Relaxed structures from a DFT study of these cases:
- Pt on Si's site with added H near the interface of Si4O5N2 on Si(001)
- Pt on Si's site near the interface of Si4O5N2 on Si(001)

They can include metastable forms and reference structures, such as a clean host or a free molecule. Learned potentials proposed many of the starting structures, and made any amorphous part.

A periodic cell (H7N22O54PtSi153, charge -3), relaxed in r2SCAN:
237
Lattice="11.5491 0 0 0 11.5491 0 -0.5436 -0.5228 28.8671" pbc="T T T"
O 10.908 7.292 0.157
O 0.403 11.344 0.274
O 3.303 11.312 0.305
Si 10.309 11.416 0.508
Si 9.294 3.834 0.57
O 5.144 6.024 0.585
Si 4.569 7.535 0.649
Si 4.944 11.252 0.631
Si 2.196 3.56 0.661
Si 5.194 3.282 0.833
Si 9.468 7.45 1.014
Si 2.274 7.589 1.021
Si 1.848 11.348 1.113
Si 9.561 1.785 1.81
O 5.573 8.082 1.806
Si 5.472 5.237 2.038
Si 1.792 5.524 2.021
Si 9.557 9.582 1.971
Si 5.484 1.455 2.134
Si 1.84 1.821 2.224
Si 9.378 5.51 2.224
Si 5.542 9.665 2.288
Si 1.819 9.426 2.383
Si 7.582 1.724 3.262
Si 11.36 1.85 3.405
Si 7.388 5.608 3.414
Si 11.404 5.563 3.423
Si 7.62 9.651 3.4
Si 3.65 5.56 3.505
Si 11.343 9.455 3.526
Si 3.696 1.725 3.631
Si 3.695 9.564 3.74
Si 7.492 3.653 4.736
Si 7.502 7.607 4.719
Si 7.587 -0.062 4.826
Si 11.387 3.702 4.845
Si 11.355 7.496 4.826
Si 11.366 11.45 4.795
Si 3.699 3.687 4.918
Si 3.697 7.512 4.882
Si 3.647 11.447 5.056
Si 9.431 3.705 6.144
Si 9.478 -0.101 6.207
Si 1.746 3.69 6.239
Si 5.642 3.681 6.225
Si 1.736 7.538 6.201
Si 9.411 7.533 6.154
Si 5.639 7.559 6.197
Si 5.66 11.43 6.235
Si 1.673 -0.112 6.266
Si 9.432 5.614 7.537
Si 9.444 9.481 7.523
Si 1.729 1.792 7.62
Si 5.629 1.776 7.604
Si 9.469 1.817 7.563
Si 1.748 5.63 7.589
Si 5.645 5.63 7.568
Si 1.713 9.476 7.551
Si 5.614 9.485 7.566
Si 3.681 1.761 8.937
Si 7.557 1.788 8.935
Si 7.549 5.632 8.944
Si 11.356 5.633 8.933
Si 3.695 5.652 8.943
Si 3.649 9.502 8.896
Si 7.54 9.494 8.921
Si 11.357 9.486 8.917
Si 11.368 1.784 8.969
Si -0.152 -0.157 10.325
Si 3.658 -0.154 10.306
Si 7.547 -0.128 10.294
Si -0.174 3.701 10.312
Si 3.679 3.689 10.282
Si 7.507 3.698 10.294
Si -0.164 7.585 10.288
Si 3.656 7.606 10.295
Si 7.528 7.572 10.281
Si 5.607 -0.124 11.621
Si 9.428 3.649 11.631
Si 9.464 7.612 11.63
Si 5.598 7.717 11.625
Si 9.466 -0.168 11.676
Si 1.765 3.664 11.667
Si 5.583 3.728 11.669
Si 1.738 7.611 11.703
Si 1.766 11.332 11.725
Si 9.459 5.622 12.859
Si 5.495 5.754 12.885
Si 5.535 1.768 13.019
Si 1.753 5.61 12.985
Si 1.747 1.738 13.067
Si 9.432 1.746 13.05
Si 9.492 9.49 13.091
Si 5.609 9.613 13.073
Si 1.961 9.461 13.187
Si 7.488 5.785 14.068
Si -0.229 5.436 14.262
Si -0.201 1.683 14.44
Si 7.463 1.719 14.374
Si 3.657 5.725 14.387
Si -0.087 9.403 14.361
Si 7.564 9.627 14.443
Si 3.659 1.806 14.474
Pt 3.869 9.406 14.611
Si 7.299 3.847 15.29
Si -0.139 7.362 15.541
Si 7.458 7.573 15.606
H 5.141 9.366 15.588
Si 3.574 3.808 15.75
Si -0.192 -0.274 15.808
Si 3.71 -0.13 15.789
Si -0.292 3.585 15.831
Si 7.585 -0.036 16.035
Si 3.636 7.512 15.972
Si 9.042 3.849 16.745
Si 5.591 4.427 16.805
Si 9.442 7.087 16.751
Si 1.741 0.205 17.008
Si 1.642 6.819 16.974
Si 5.69 6.773 16.966
H 1.623 1.7 17.071
Si 1.654 4.351 17.076
Si 5.52 -0.022 17.286
N 9.264 5.423 17.41
Si 9.651 -0.051 17.451
O 8.293 2.766 17.814
O 5.353 10.137 18.241
O 1.289 7.791 18.284
O 6.02 3.947 18.369
N 9.738 7.629 18.412
O 10.217 1.1 18.539
N 5.643 1.337 18.47
O 6.257 6.931 18.527
O 9.442 10.24 18.477
Si 6.882 2.597 18.621
O 1.953 3.688 18.574
Si 9.683 6.004 18.932
Si 1.819 -0.058 19.337
Si 9.358 8.931 19.412
O 11.109 5.442 19.476
O 3.382 8.665 19.572
Si 4.401 9.938 19.551
N 3.53 -0.109 19.652
Si 1.774 8.363 19.696
Si 4.522 1.309 19.802
Si 7.117 7.043 19.88
Si 10.843 1.31 20.029
N 1.018 1.477 19.98
Si 1.895 3.023 20.042
N 7.773 8.65 20.021
O 7.386 2.324 20.139
N 8.475 5.914 20.13
N 1.158 9.984 20.062
N 3.46 2.517 20.596
O 1.342 7.097 20.73
O 7.53 -0.314 20.827
Si 0.431 5.696 20.821
O 10.338 9.02 20.77
O 5.377 9.686 20.829
O 10.574 -0.007 20.931
O 10.123 2.493 20.896
O 1.304 4.287 20.997
H 6.151 6.819 20.959
Si 6.983 9.729 21.063
Si 7.022 1.177 21.242
Si -0.131 10.189 21.172
N 5.345 1.148 21.373
Si 9 5.631 21.724
N 10.73 5.855 22.04
H 2.873 0.516 22.116
Si 3.853 1.604 22.079
O 8.609 4.147 22.243
Si 9.231 2.658 22.257
O 7.978 1.637 22.472
O 8.095 6.671 22.584
O 7.293 9.257 22.606
O 0.51 10.364 22.677
Si 7.218 7.804 23.313
O 5.631 7.407 23.374
O 10.159 2.437 23.56
O 3.922 2.049 23.657
H 1.292 4.783 23.706
Si 10.944 6.154 23.717
O 10.779 7.742 24.068
Si 0.993 10.885 24.155
H 7.066 4.388 24.333
N 0.849 5.462 24.311
O 3.217 8.082 24.337
O 2.501 -0.077 24.383
O 9.646 5.528 24.485
O 0.047 0.552 24.636
Si 4.699 7.508 24.691
Si 3.568 1.038 24.918
Si 10.478 1.669 24.938
N 7.822 7.748 24.922
N 0.867 9.477 25.123
N 7.101 4.952 25.17
Si 8.375 6.088 25.322
Si 10.893 8.751 25.338
O 4.905 0.268 25.418
O 4.591 6.025 25.382
O 9.78 9.915 25.43
Si 2.187 8.499 25.542
O 9.202 0.922 25.605
N 5.367 8.623 25.817
O 10.997 2.785 25.974
Si 1.341 5.546 25.964
Si 7.048 8.832 26.034
N 7.265 10.554 26.021
O 3.022 1.945 26.142
Si 5.727 5.142 26.173
O 1.807 7.074 26.219
Si 8.893 11.015 26.248
O 2.472 4.466 26.386
O 2.951 9.385 26.644
Si 5.922 -0.082 26.653
O 10.874 7.91 26.714
N 5.091 3.67 26.79
N 8.859 6.16 26.947
Si 3.397 3.284 27.02
N -0.005 5.255 27.003
Si 4.443 9.104 27.173
O 6.483 1.299 27.291
Si -0.399 3.613 27.349
O 6.29 6.036 27.417
Si 10.45 6.509 27.426
O 7.441 8.383 27.551
O 9.223 11.004 27.836
Si 6.072 2.75 27.934
N 5.093 10.537 27.877
Si 7.62 6.799 27.96
O 0.731 2.839 28.191
O 4.356 7.876 28.199
O 9.882 3.588 28.311
O 7.435 3.444 28.455
H 1.21 7.314 28.532
N 3.19 2.988 28.727

A periodic cell (H7N22O54PtSi153, charge -3), relaxed in r2SCAN:
237
Lattice="11.5491 0 0 0 11.5491 0 -0.5436 -0.5228 28.8671" pbc="T T T"
O 10.911 7.289 0.156
O 0.396 11.339 0.276
O 3.296 11.307 0.302
Si 10.301 11.413 0.501
Si 9.297 3.832 0.564
O 5.131 6.018 0.576
Si 4.56 7.53 0.642
Si 4.939 11.246 0.625
Si 2.196 3.555 0.659
Si 5.195 3.276 0.829
Si 9.469 7.444 1.009
Si 2.265 7.584 1.018
Si 1.842 11.343 1.111
Si 9.555 1.782 1.805
O 5.563 8.074 1.802
Si 5.462 5.234 2.029
Si 1.785 5.518 2.02
Si 9.548 9.577 1.965
Si 5.474 1.447 2.128
Si 1.831 1.817 2.222
Si 9.373 5.505 2.221
Si 5.531 9.657 2.283
Si 1.809 9.421 2.38
Si 7.571 1.713 3.253
Si 11.349 1.844 3.405
Si 7.377 5.603 3.401
Si 11.395 5.551 3.426
Si 7.609 9.645 3.393
Si 3.642 5.553 3.502
Si 11.332 9.448 3.522
Si 3.687 1.716 3.628
Si 3.684 9.555 3.737
Si 7.468 3.644 4.715
Si 7.487 7.599 4.708
Si 7.573 -0.07 4.819
Si 11.342 7.487 4.82
Si 11.354 11.442 4.793
Si 3.681 3.678 4.913
Si 11.364 3.69 4.852
Si 3.685 7.503 4.879
Si 3.635 11.438 5.052
Si 9.386 3.69 6.132
Si 9.394 7.52 6.144
Si 9.462 -0.111 6.201
Si 1.73 3.675 6.239
Si 5.627 3.667 6.214
Si 1.723 7.526 6.197
Si 5.628 7.548 6.191
Si 5.648 11.419 6.229
Si 1.662 11.424 6.263
Si 9.396 5.599 7.526
Si 1.699 9.464 7.548
Si 9.424 9.47 7.513
Si 1.711 1.776 7.62
Si 5.609 1.765 7.598
Si 9.427 1.806 7.56
Si 1.727 5.617 7.585
Si 5.629 5.616 7.559
Si 5.602 9.475 7.561
Si 3.667 1.742 8.937
Si 11.331 1.786 8.943
Si 3.681 5.634 8.931
Si 7.522 5.622 8.949
Si 11.322 5.608 8.911
Si 3.637 9.487 8.89
Si 7.523 9.481 8.921
Si 11.335 9.475 8.903
Si 7.521 1.755 8.951
Si 11.342 7.556 10.248
Si 3.644 -0.172 10.308
Si 7.491 -0.166 10.327
Si 11.343 -0.148 10.285
Si -0.178 3.689 10.306
Si 3.674 3.673 10.277
Si 7.505 3.679 10.289
Si 3.649 7.587 10.283
Si 7.497 7.567 10.29
Si 9.428 3.637 11.627
Si 1.698 7.571 11.631
Si 9.441 7.604 11.623
Si 5.571 7.707 11.65
Si 1.71 -0.191 11.658
Si 5.552 -0.206 11.698
Si 9.436 -0.177 11.673
Si 1.766 3.653 11.67
Si 5.586 3.692 11.657
Si 9.468 5.614 12.851
Si 5.515 5.717 12.865
Si 5.543 1.742 13.021
Si 1.765 5.609 12.974
Si 1.806 9.454 13.023
Si 1.759 1.722 13.068
Si 9.439 1.737 13.051
Si 9.401 9.483 13.089
Si 5.448 9.536 13.22
Si 7.502 5.77 14.061
Si -0.215 5.443 14.253
Si -0.153 9.411 14.315
Si -0.185 1.689 14.439
Si 7.475 1.709 14.376
Si 3.693 5.713 14.363
Si 3.682 1.788 14.483
Si 7.487 9.621 14.476
Pt 3.535 9.445 14.592
Si 7.33 3.837 15.294
Si -0.085 7.378 15.52
H 2.24 9.369 15.544
Si 7.514 7.557 15.602
Si 3.607 3.805 15.739
Si -0.145 -0.271 15.797
Si 3.776 -0.129 15.824
Si -0.256 3.601 15.826
Si 3.77 7.526 15.911
Si 7.613 -0.034 16.048
Si 9.078 3.854 16.747
Si 9.505 7.092 16.743
Si 5.623 4.427 16.802
Si 1.74 6.854 16.927
Si 1.788 0.249 17.002
Si 5.764 6.77 16.961
H 1.61 1.736 17.092
Si 1.704 4.373 17.067
Si 5.568 -0.01 17.305
Si 9.7 -0.046 17.442
N 9.302 5.432 17.404
O 8.33 2.783 17.829
O 1.368 7.809 18.247
O 5.395 10.145 18.253
O 6.047 3.955 18.37
N 9.778 7.638 18.408
O 10.258 1.108 18.531
N 5.691 1.346 18.492
O 6.302 6.94 18.527
O 9.483 10.249 18.473
Si 6.919 2.613 18.635
O 1.988 3.715 18.572
Si 9.713 6.012 18.928
Si 1.854 -0.041 19.329
Si 9.395 8.94 19.406
O 11.136 5.444 19.471
O 3.422 8.676 19.582
Si 4.438 9.951 19.559
N 3.564 -0.097 19.658
Si 1.813 8.375 19.675
Si 4.557 1.321 19.81
Si 7.154 7.059 19.881
Si 10.879 1.32 20.024
N 1.053 1.494 19.979
Si 1.929 3.04 20.038
N 7.811 8.665 20.02
N 1.19 9.994 20.042
N 8.506 5.926 20.127
O 7.417 2.347 20.157
N 3.492 2.532 20.597
O 1.364 7.111 20.703
O 7.562 -0.299 20.831
Si 0.459 5.708 20.813
O 10.374 9.028 20.765
O 5.413 9.698 20.838
O 10.613 0.002 20.925
O 10.152 2.499 20.892
O 1.336 4.303 20.996
H 6.184 6.839 20.958
Si 7.019 9.742 21.064
Si -0.095 10.196 21.159
Si 7.05 1.19 21.251
N 5.373 1.16 21.386
Si 9.028 5.639 21.72
N 10.758 5.865 22.035
H 2.896 0.53 22.115
Si 3.877 1.617 22.082
O 8.639 4.154 22.238
Si 9.26 2.666 22.253
O 8.009 1.645 22.48
O 8.117 6.674 22.583
O 7.325 9.262 22.607
O 0.544 10.363 22.666
Si 7.239 7.808 23.309
O 5.649 7.415 23.368
O 10.19 2.447 23.556
O 3.936 2.058 23.662
H 1.312 4.789 23.703
Si 10.961 6.156 23.714
O 10.792 7.743 24.069
Si 1.009 10.884 24.148
H 7.078 4.386 24.327
N 0.863 5.462 24.311
O 3.229 8.078 24.332
O 2.515 -0.074 24.38
O 9.662 5.529 24.482
O 0.057 0.546 24.629
Si 4.713 7.506 24.683
Si 3.579 1.041 24.916
Si 10.492 1.668 24.931
N 7.835 7.747 24.92
N 0.878 9.478 25.119
N 7.114 4.948 25.167
Si 8.387 6.086 25.317
Si 10.905 8.752 25.337
O 4.914 0.269 25.418
O 4.604 6.021 25.37
O 9.79 9.915 25.429
Si 2.197 8.497 25.536
O 9.211 0.922 25.592
N 5.377 8.618 25.814
O 11.008 2.78 25.974
Si 1.35 5.546 25.964
Si 7.058 8.829 26.03
N 7.272 10.552 26.017
O 3.028 1.944 26.143
Si 5.737 5.138 26.166
O 1.817 7.074 26.218
Si 8.9 11.018 26.239
O 2.48 4.467 26.389
O 2.96 9.386 26.636
Si 5.929 -0.085 26.653
O 10.882 7.912 26.715
N 5.097 3.668 26.788
N 8.867 6.158 26.943
Si 3.402 3.283 27.019
N 0.002 5.254 27.001
Si 4.45 9.099 27.167
O 6.489 1.294 27.293
Si -0.394 3.612 27.346
O 6.295 6.032 27.412
Si 10.457 6.509 27.423
O 7.448 8.381 27.549
O 9.224 11.011 27.828
Si 6.076 2.747 27.931
N 5.097 10.532 27.875
Si 7.626 6.796 27.954
O 0.732 2.836 28.189
O 4.354 7.872 28.194
O 9.886 3.587 28.308
O 7.437 3.443 28.454
H 1.205 7.31 28.528
N 3.191 2.984 28.726

A periodic cell (H7N22O54PtSi153, charge -2, net moment 1 μB), relaxed in r2SCAN:
237
Lattice="11.5491 0 0 0 11.5491 0 -0.5436 -0.5228 28.8671" pbc="T T T"
O 10.912 7.299 0.167
O 3.296 11.324 0.316
O 0.391 11.354 0.296
Si 10.296 11.421 0.506
Si 9.298 3.844 0.573
O 5.13 6.027 0.586
Si 4.938 11.254 0.628
Si 2.193 3.561 0.658
Si 4.561 7.54 0.651
Si 5.193 3.285 0.833
Si 9.468 7.453 1.012
Si 2.263 7.597 1.02
Si 1.841 11.356 1.121
Si 9.555 1.792 1.815
O 5.553 8.079 1.824
Si 5.46 5.244 2.036
Si 1.785 5.53 2.021
Si 9.545 9.586 1.969
Si 5.476 1.457 2.136
Si 1.831 1.831 2.234
Si 9.37 5.519 2.23
Si 5.526 9.666 2.29
Si 1.809 9.431 2.385
Si 7.572 1.724 3.264
Si 11.347 1.863 3.416
Si 7.376 5.614 3.411
Si 11.396 5.564 3.431
Si 7.605 9.659 3.397
Si 3.64 5.564 3.508
Si 11.33 9.463 3.524
Si 3.687 1.727 3.636
Si 3.681 9.569 3.745
Si 7.473 3.659 4.725
Si 7.484 7.614 4.71
Si 7.57 -0.058 4.825
Si 11.344 7.503 4.819
Si 11.352 11.456 4.795
Si 3.684 3.691 4.919
Si 11.365 3.709 4.862
Si 3.686 7.516 4.881
Si 3.631 11.451 5.059
Si 9.387 3.713 6.146
Si 9.392 7.537 6.141
Si 5.646 -0.114 6.234
Si 9.462 -0.094 6.202
Si 1.732 3.691 6.244
Si 5.629 3.682 6.22
Si 1.723 7.54 6.197
Si 5.627 7.562 6.194
Si 1.657 -0.107 6.266
Si 9.396 5.628 7.538
Si 1.697 9.48 7.548
Si 9.425 9.485 7.514
Si 1.709 1.793 7.624
Si 5.609 1.782 7.603
Si 9.424 1.822 7.563
Si 1.731 5.634 7.59
Si 5.632 5.632 7.564
Si 5.602 9.489 7.564
Si 3.666 1.765 8.938
Si 11.329 1.812 8.945
Si 11.328 5.636 8.923
Si 3.684 5.651 8.935
Si 3.636 9.506 8.889
Si 7.524 9.495 8.922
Si 11.335 9.492 8.906
Si 7.519 1.772 8.956
Si 7.519 5.639 8.959
Si 3.646 -0.153 10.301
Si 7.492 -0.15 10.329
Si 11.331 -0.126 10.277
Si -0.18 3.713 10.31
Si 3.675 3.693 10.28
Si 7.504 3.695 10.295
Si 3.651 7.61 10.283
Si 7.502 7.587 10.297
Si 11.353 7.584 10.267
Si 1.702 -0.143 11.637
Si 9.428 3.653 11.632
Si 9.443 7.616 11.632
Si 5.551 -0.194 11.694
Si 9.432 -0.163 11.677
Si 1.768 3.69 11.671
Si 5.583 3.705 11.662
Si 1.714 7.609 11.652
Si 5.57 7.718 11.653
Si 9.472 5.626 12.859
Si 5.516 5.731 12.87
Si 5.545 1.751 13.02
Si 1.768 5.64 12.985
Si 1.783 9.534 13.023
Si 1.75 1.754 13.06
Si 9.437 1.751 13.053
Si 9.399 9.495 13.093
Si 5.463 9.545 13.219
Si 7.504 5.778 14.063
Si -0.211 5.455 14.261
Si -0.164 9.426 14.329
Si -0.187 1.699 14.438
Si 7.475 1.71 14.379
Si 3.698 5.738 14.371
Si 3.674 1.782 14.466
Si 7.491 9.618 14.487
Pt 3.532 9.376 14.582
Si 7.333 3.84 15.288
Si -0.077 7.386 15.531
H 2.222 9.256 15.509
Si 7.524 7.554 15.613
Si 3.609 3.807 15.737
Si -0.166 -0.258 15.799
Si 3.743 -0.166 15.796
Si -0.257 3.605 15.828
Si 3.798 7.521 15.992
Si 7.612 -0.039 16.051
Si 9.078 3.854 16.746
Si 5.63 4.414 16.804
Si 9.514 7.089 16.759
Si 1.773 0.213 17.007
Si 5.793 6.749 16.984
Si 1.739 6.848 16.953
H 1.656 1.707 17.08
Si 1.704 4.362 17.072
Si 5.559 -0.045 17.296
N 9.307 5.426 17.412
Si 9.689 -0.048 17.457
O 8.324 2.765 17.804
O 5.381 10.114 18.239
O 1.353 7.796 18.268
O 6.044 3.928 18.365
N 9.783 7.629 18.42
O 10.249 1.105 18.538
N 5.674 1.324 18.463
O 6.312 6.915 18.547
O 9.484 10.237 18.473
Si 6.916 2.584 18.617
O 1.986 3.698 18.569
Si 9.718 6.003 18.941
Si 1.85 -0.059 19.339
Si 9.397 8.932 19.417
O 11.142 5.436 19.478
N 3.563 -0.113 19.645
O 3.417 8.659 19.584
Si 4.434 9.932 19.558
Si 1.809 8.362 19.695
Si 4.553 1.306 19.8
Si 7.163 7.045 19.903
Si 10.875 1.314 20.031
N 1.051 1.48 19.974
Si 1.929 3.026 20.039
N 7.813 8.653 20.026
O 7.422 2.313 20.131
N 8.513 5.914 20.139
N 1.189 9.983 20.057
N 3.492 2.515 20.588
O 1.366 7.098 20.721
O 7.567 -0.315 20.829
Si 0.461 5.694 20.826
O 10.373 9.022 20.775
O 5.414 9.689 20.831
O 10.608 -0.005 20.927
O 10.154 2.495 20.897
O 1.338 4.287 20.997
H 6.188 6.829 20.975
Si 7.019 9.73 21.069
Si 7.055 1.174 21.244
Si -0.098 10.191 21.174
N 5.377 1.149 21.369
Si 9.031 5.631 21.735
N 10.761 5.854 22.046
H 2.907 0.513 22.112
Si 3.884 1.604 22.077
O 8.635 4.146 22.246
Si 9.26 2.659 22.258
O 8.007 1.639 22.472
O 8.12 6.67 22.591
O 7.322 9.255 22.612
O 0.539 10.369 22.678
Si 7.239 7.803 23.318
O 5.649 7.411 23.378
O 10.187 2.44 23.561
O 3.946 2.051 23.655
H 1.304 4.774 23.724
Si 10.964 6.155 23.725
O 10.797 7.743 24.077
Si 1.009 10.889 24.16
H 7.079 4.386 24.34
N 0.867 5.463 24.323
O 3.23 8.083 24.341
O 2.517 -0.07 24.384
O 9.664 5.529 24.491
O 0.061 0.552 24.646
Si 4.712 7.508 24.692
Si 3.582 1.044 24.916
Si 10.491 1.671 24.94
N 7.837 7.747 24.929
N 0.879 9.482 25.129
N 7.115 4.95 25.178
Si 8.39 6.087 25.326
Si 10.906 8.755 25.343
O 4.916 0.275 25.426
O 4.603 6.025 25.383
O 9.79 9.917 25.436
Si 2.198 8.502 25.545
O 9.21 0.926 25.602
N 5.378 8.621 25.823
O 10.998 2.79 25.981
Si 1.352 5.552 25.974
Si 7.06 8.832 26.036
N 7.272 10.556 26.025
O 3.032 1.953 26.14
Si 5.737 5.143 26.175
O 1.817 7.08 26.229
Si 8.9 11.02 26.244
O 2.481 4.474 26.403
O 2.961 9.389 26.648
Si 5.931 -0.079 26.659
O 10.881 7.917 26.723
N 5.099 3.672 26.798
Si 3.404 3.288 27.021
N 0.005 5.261 27.014
N 8.868 6.16 26.954
Si 4.453 9.105 27.173
O 6.49 1.299 27.308
Si -0.396 3.619 27.352
O 6.295 6.035 27.424
Si 10.458 6.515 27.432
O 7.449 8.385 27.556
O 9.223 11.016 27.836
Si 6.078 2.753 27.937
N 5.098 10.54 27.883
Si 7.625 6.801 27.958
O 0.725 2.834 28.197
O 4.363 7.885 28.21
O 9.89 3.601 28.325
O 7.435 3.448 28.472
H 1.203 7.322 28.531
N 3.189 2.987 28.732

A periodic cell (H7N22O54PtSi153, charge -2, net moment 1 μB), relaxed in r2SCAN:
237
Lattice="11.5491 0 0 0 11.5491 0 -0.5436 -0.5228 28.8671" pbc="T T T"
O 10.908 7.294 0.16
O 3.3 11.324 0.317
O 0.394 11.354 0.295
Si 10.298 11.419 0.505
Si 9.296 3.842 0.57
O 5.139 6.028 0.588
Si 4.942 11.254 0.628
Si 2.191 3.562 0.657
Si 4.567 7.54 0.652
Si 5.191 3.285 0.831
Si 9.466 7.452 1.008
Si 2.269 7.597 1.018
Si 1.843 11.356 1.121
Si 9.559 1.791 1.814
O 5.56 8.08 1.825
Si 5.467 5.242 2.038
Si 1.791 5.532 2.019
Si 9.55 9.584 1.968
Si 5.482 1.459 2.136
Si 1.836 1.83 2.232
Si 9.375 5.518 2.226
Si 5.533 9.667 2.29
Si 1.815 9.431 2.383
Si 7.58 1.725 3.268
Si 11.354 1.863 3.414
Si 7.386 5.609 3.416
Si 11.403 5.568 3.424
Si 7.613 9.658 3.398
Si 3.646 5.565 3.507
Si 11.337 9.463 3.522
Si 3.694 1.727 3.636
Si 3.687 9.57 3.744
Si 7.493 3.657 4.737
Si 7.495 7.612 4.712
Si 7.58 -0.059 4.828
Si 11.354 7.503 4.817
Si 11.361 11.456 4.793
Si 3.698 3.692 4.919
Si 11.384 3.714 4.853
Si 3.696 7.516 4.88
Si 3.639 11.452 5.059
Si 9.407 7.538 6.143
Si 9.475 -0.094 6.204
Si 1.745 3.694 6.24
Si 5.641 3.681 6.224
Si 9.422 3.716 6.15
Si 1.733 7.541 6.196
Si 5.637 7.561 6.194
Si 5.654 11.434 6.234
Si 1.665 -0.106 6.266
Si 9.42 5.631 7.543
Si 1.707 9.481 7.549
Si 9.444 9.485 7.517
Si 1.724 1.797 7.622
Si 5.625 1.779 7.605
Si 9.466 1.823 7.564
Si 1.746 5.636 7.589
Si 5.646 5.634 7.567
Si 5.612 9.487 7.564
Si 3.676 1.766 8.937
Si 7.554 1.794 8.933
Si 11.352 5.639 8.933
Si 3.695 5.653 8.938
Si 3.646 9.506 8.89
Si 7.538 9.498 8.916
Si 11.353 9.489 8.917
Si 11.364 1.79 8.97
Si 7.539 5.644 8.956
Si -0.156 -0.152 10.322
Si 3.656 -0.151 10.3
Si 7.551 -0.125 10.287
Si -0.176 3.708 10.311
Si 3.677 3.694 10.28
Si 7.508 3.703 10.293
Si -0.168 7.586 10.286
Si 3.655 7.611 10.287
Si 7.521 7.59 10.293
Si 5.607 -0.112 11.612
Si 9.428 3.652 11.631
Si 9.462 7.612 11.633
Si 5.582 7.734 11.638
Si 9.465 -0.165 11.676
Si 1.765 3.67 11.666
Si 5.582 3.735 11.664
Si 1.736 7.606 11.692
Si 1.764 11.332 11.72
Si 9.459 5.622 12.861
Si 5.497 5.759 12.881
Si 5.544 1.777 13.013
Si 1.753 5.612 12.984
Si 1.746 1.739 13.061
Si 9.434 1.748 13.05
Si 9.492 9.49 13.088
Si 5.606 9.645 13.087
Si 1.949 9.46 13.177
Si 7.488 5.787 14.066
Si -0.228 5.432 14.262
Si -0.197 1.679 14.437
Si 7.467 1.719 14.374
Si 3.662 5.723 14.38
Si -0.088 9.399 14.362
Si 3.661 1.805 14.46
Si 7.564 9.629 14.45
Pt 3.859 9.385 14.61
Si 7.299 3.849 15.287
Si -0.142 7.358 15.541
Si 7.458 7.57 15.608
H 5.124 9.327 15.595
Si 3.578 3.805 15.745
Si -0.186 -0.277 15.806
Si 3.726 -0.132 15.78
Si -0.292 3.579 15.828
Si 7.597 -0.036 16.037
Si 3.634 7.498 15.991
Si 9.043 3.847 16.743
Si 5.595 4.422 16.808
Si 9.441 7.083 16.755
Si 1.75 0.184 17.003
Si 1.634 6.807 16.977
Si 5.694 6.766 16.974
H 1.65 1.68 17.061
Si 1.655 4.336 17.075
Si 5.533 -0.031 17.29
N 9.268 5.419 17.409
Si 9.66 -0.055 17.454
O 8.293 2.757 17.802
O 5.355 10.124 18.232
O 1.292 7.778 18.285
O 6.024 3.937 18.366
N 9.741 7.625 18.411
O 10.223 1.097 18.534
N 5.646 1.33 18.462
O 6.263 6.926 18.529
O 9.447 10.233 18.472
Si 6.888 2.588 18.619
O 1.958 3.676 18.568
Si 9.686 6 18.935
Si 1.825 -0.068 19.338
Si 9.362 8.926 19.413
O 11.114 5.438 19.473
Si 4.405 9.929 19.547
N 3.537 -0.116 19.644
O 3.385 8.657 19.563
Si 1.779 8.354 19.698
Si 4.526 1.302 19.8
Si 7.121 7.039 19.884
Si 10.848 1.304 20.028
N 1.024 1.467 19.972
Si 1.9 3.014 20.04
N 7.778 8.646 20.02
O 7.395 2.313 20.132
N 8.478 5.91 20.13
N 1.163 9.976 20.06
N 3.464 2.509 20.591
O 1.347 7.089 20.73
O 7.535 -0.32 20.822
Si 0.434 5.689 20.822
O 10.344 9.014 20.768
O 5.382 9.68 20.823
O 10.578 -0.014 20.925
O 10.131 2.488 20.894
O 1.306 4.279 20.991
H 6.152 6.816 20.961
Si 6.987 9.725 21.063
Si 7.03 1.17 21.241
Si -0.127 10.183 21.172
N 5.352 1.145 21.368
Si 9.002 5.627 21.726
N 10.734 5.851 22.04
H 2.885 0.508 22.114
Si 3.86 1.599 22.078
O 8.612 4.142 22.24
Si 9.237 2.655 22.255
O 7.986 1.631 22.468
O 8.096 6.666 22.586
O 7.296 9.253 22.605
O 0.514 10.363 22.676
Si 7.22 7.801 23.314
O 5.631 7.407 23.376
O 10.165 2.438 23.559
O 3.926 2.047 23.655
H 1.296 4.783 23.71
Si 10.946 6.153 23.717
O 10.78 7.741 24.069
Si 0.995 10.884 24.155
H 7.065 4.386 24.337
N 0.851 5.462 24.314
O 3.217 8.084 24.34
O 2.503 -0.077 24.384
O 9.648 5.526 24.486
O 0.048 0.55 24.637
Si 4.699 7.508 24.692
Si 3.569 1.038 24.917
Si 10.479 1.668 24.936
N 7.823 7.747 24.923
N 0.867 9.478 25.125
N 7.101 4.951 25.174
Si 8.376 6.087 25.322
Si 10.894 8.751 25.337
O 4.905 0.271 25.422
O 4.59 6.027 25.386
O 9.779 9.914 25.433
Si 2.186 8.5 25.545
O 9.202 0.924 25.604
N 5.367 8.623 25.82
O 10.995 2.784 25.976
Si 1.341 5.548 25.965
Si 7.049 8.832 26.033
N 7.264 10.555 26.024
O 3.024 1.946 26.143
Si 5.726 5.144 26.173
O 1.808 7.075 26.225
Si 8.893 11.018 26.244
O 2.47 4.467 26.393
Si 5.923 -0.079 26.654
O 10.873 7.912 26.716
O 2.949 9.384 26.652
N 5.09 3.671 26.795
N 8.858 6.159 26.949
Si 3.396 3.285 27.018
N -0.004 5.256 27.006
Si 4.444 9.106 27.172
O 6.482 1.3 27.301
Si -0.401 3.615 27.347
O 6.287 6.035 27.422
Si 10.45 6.511 27.425
O 7.441 8.385 27.552
O 9.22 11.011 27.835
Si 6.072 2.753 27.933
N 5.092 10.541 27.88
Si 7.618 6.8 27.955
O 0.721 2.835 28.197
O 4.364 7.886 28.212
O 9.882 3.595 28.316
O 7.429 3.446 28.472
H 1.206 7.319 28.529
N 3.186 2.989 28.731
